Formula; Space group; Functional; Result
Rb2PdI3F; Amm2; HSE06; "calculated Eg^dir 1.67 eV; calculated band gap including spin-orbit coupling 1.48 eV; calculated direct band gap with SOC 1.61 eV"
Sr2H3I; P-3m1; r²SCAN shifted to the HSE06 gap; "index of refraction at 589 nm for light polarized perpendicular to the c-axis 2.12; refractive index along the c axis at 589 nm 2.09"
TaNbGaC (tantalum niobium gallium carbide); P63mc; r2SCAN; calculated band gap including spin-orbit coupling 0.00 eV
intermetallic PtBe5; F-43m; r2SCAN; "electron occupation of the 5d subshell per platinum atom 8.7; platinum 5d band centre (filled states only, valence band top at zero) -5.19 eV"